## hexagonal LaNiBi (space group No. 194), In_Bi, 1 in 12
mBEEF results
density of electronic states g(E) within roughly 0.4 eV on either side of the Fermi level: 0.545 states/eV per atom